Task: estimate the GGA-PBE result for the (001) surface of pyrite platinum diphosphide (5.7 Å thin film).
Answer: computed minimum direct energy gap 0.518 eV

Task: estimate the GGA-PBE result for a neutral Ge vacancy (site 1 of 2) in tetragonal Ge5SiN8 (I-4, No. 82) (calculated in a cell of 28 atoms).
Answer: total magnetization of the cell 4.001 μB

Task: estimate the PBE0 result for a Fe-on-Ge substitution in monoclinic SnGeSi2O8 (C2, No. 5) (substitution level 1/4).
Answer: computed largest spacing between adjacent energy levels near the Fermi level 3.086 eV, computed gap between the highest occupied and lowest unoccupied levels 3.086 eV, total magnetization of the cell 4 μB and largest local spin magnetic moment μ_spin 3.089 μB

Q: What does PBE+D3(BJ) give for monoclinic Bi4SeTe5 (Pm, No. 6)?
A: The ΔEf is -0.2 eV atom⁻¹.